Calculated properties

Formula, System, Functional, Remark, Result
bare (0001) surface of α-Al2O3, "Cl atom (bonded to Al of the surface) of reacted SiMe2Cl2 (split into C2H6ClSi (on O) and Cl (on Al)), θ = 0.73 nm⁻²", HSE06 ΔSCF on r2SCAN+rVV10 geometries, not checked against measurements; other products may be lower, core-level Cl 2p3/2 binding-energy shift (relative to Cl bonded to Si in gaseous SiMe2Cl2) -2.81 eV
bare monoclinic HfO2(-111), "Cl atom (in Cl3Si; bonded to Si; one of 2 alike) of the adsorbed product of the step SiCl4 → SiCl3* + Cl*, coverage 0.76 per nm²", PBEsol ΔSCF on r2SCAN+rVV10 geometries, not checked against measurements; the product may have lower forms, "EB(Cl 2p3/2) − EB(Cl 2p3/2, Cl bonded to Si in SiCl4 gas) -1.11 eV"
bare GaN(10-10), "Cl atom (bonded to Cl) of intact adsorbed Cl2, coverage 1.01 per nm²", PBEsol ΔSCF on r2SCAN+rVV10 geometries, "not checked against measurements; at best metastable, as a reacted form is lower; less sure, as electrons probably drifted into a level that the hole pulls down", chemical shift ΔEb of the chlorine 2p3/2 binding energy relative to chlorine bonded to chlorine in Cl2 vapour -5.35 eV
bare TiN (100) substrate, "Cl atom (bonded to Al, and to Ti of the surface; one of 2 alike) of intact adsorbed AlMeCl2, θ = 0.86 nm⁻²", r2SCAN ΔSCF on r2SCAN+rVV10 geometries, not checked against measurements, "core-level Cl 2p3/2 binding-energy shift (relative to Cl bonded to Al in gaseous AlMeCl2, after adding the adsorbate-free surface's work function) -3.04 eV; initial-state part of the Cl 2p3/2 shift (relative to Cl bonded to Al in gaseous AlMeCl2, after adding the adsorbate-free surface's work function) -0.85 eV; final-state (screening) part of the Cl 2p3/2 shift (relative to Cl bonded to Al in gaseous AlMeCl2, after adding the adsorbate-free surface's work function) -2.19 eV"
low-cristobalite SiO2(101) with surface chlorine at an areal density of 4.9 nm⁻², "Cl atom (in CH3AlCl; bonded to Al) of reacted AlMe2Cl (split into CH3AlCl2 (with Cl from the slab, on Cl) and CH3 (on Si)), θ = 0.61 nm⁻²", r2SCAN ΔSCF on r2SCAN+rVV10 geometries, not checked against measurements; other products may be lower, Cl 2p3/2 BE shift from gas-phase Al(CH3)2Cl Cl bonded to Al -0.67 eV; initial-state part of the Cl 2p3/2 shift (relative to Cl bonded to Al in gaseous AlMe2Cl) 0.00 eV; final-state (screening) part of the Cl 2p3/2 shift (relative to Cl bonded to Al in gaseous AlMe2Cl) -0.67 eV
bare (100)-oriented germanium surface with asymmetric dimers in a primitive (2×2) pattern, "Cl atom (bonded to Ti; one of 3 alike) of intact adsorbed TiCl4, θ = 0.78 nm⁻²", HSE06 ΔSCF on r2SCAN+rVV10 geometries, not checked against measurements, "EB(Cl 2p3/2) − EB(Cl 2p3/2, Cl bonded to Ti in TiCl4 gas) -3.02 eV"
β-Si3N4(0001) with 6.0 F and 6.0 NH per nm², "Cl atom (bonded to Zr; one of 4 alike) of intact adsorbed ZrCl4, coverage 0.67 per nm²", r2SCAN ΔSCF on r2SCAN+rVV10 geometries, not checked against measurements, "EB(Cl 2p3/2) − EB(Cl 2p3/2, Cl bonded to Zr in ZrCl4 gas) -1.38 eV; initial-state contribution to the Cl 2p3/2 core-level shift relative to Cl bonded to Zr in gas-phase ZrCl4 -0.50 eV; core-hole screening part of the Cl 2p3/2 CLS relative to Cl bonded to Zr in an isolated ZrCl4 molecule -0.88 eV"
uncovered (110) face of molybdenum, "Cl atom (bonded to W, and to Mo of the surface; one of 2 alike) of intact adsorbed WCl5, θ = 0.89 nm⁻²", PBEsol ΔSCF on r2SCAN+rVV10 geometries, "not checked against measurements; at best metastable, as a reacted form is lower", Cl 2p3/2 binding energy shift relative to Cl bonded to H in gas-phase HCl (work function of the adsorbate-free surface added) -3.79 eV